DFT results

Compound  Space group  System  Method  Remark  Result
rubidium tetrabromopalladate(II) (Rb₂PdBr₄)  P4/mmm  -  derived from HSE06, and from the study of doping limits (r²SCAN+rVV10, against HSE06's band edges)  -  energy span from the hole-doping limit to the electron-doping limit 1.27 eV
Cu₃Sr₂LiSe₄  Pm  -  r²SCAN+rVV10  -  crystallographic density Dx 5.43 g cm⁻³; E_hull (compound itself excluded from the hull) 56 meV/atom; cohesive energy Ec 4.05 eV per atom
NiSi₃P  P3̄m1  (0001)-oriented surface, NM calculation  r2SCAN  -  work function φ 5.42 eV
BiBa₃O  Pm3̄m  -  r²SCAN+rVV10  -  bulk modulus 44 GPa; elastic shear modulus 24 GPa; modulus of elasticity 62 GPa
lithium hexafluorotitanate (Li₂TiF₆)  P3̄1m  (101̄0)-oriented surface, against: InP  HSE06, with the vacuum from r²SCAN+rVV10  -  ionization energy (HSE06) 10.14 eV; depth of the HSE06 conduction band minimum below the vacuum level 3.26 eV
Na3Li(CO3)2  C2/m  -  HSE06  -  theoretical band gap Eg 6.32 eV
U₂SiAs  C2/m  -  r2SCAN  -  formation energy -0.77 eV per atom
OsReSi₃  P4̄c2  (102)-oriented surface, alternate slab termination  r2SCAN  -  surface energy 1.58 J/m^2
PaAu₃Mg₂O₆  C2/m  -  DD-r²SCANH with spin-orbit coupling  -  theoretical band gap Eg 2.97 eV
SnCuCoTi  F4̄3m  (210)-oriented surface  r2SCAN  may be polar  surface energy 1.69 J/m^2
AlTiPt₂  Fm3̄m  -  PBE  -  total magnetic moment per atom 0.00 μB per atom
GaIn₃As₄ with +2% applied strain  -  -  golden rule with model ε(q) on k·p from HSE with spin-orbit coupling, exact exchange interpolated by composition  -  log₁₀ of the direct e-e-h Auger–Meitner coefficient Cn -26.74 cm⁶/s; log10 of the direct hole Auger coefficient Cp -27.61 cm⁶/s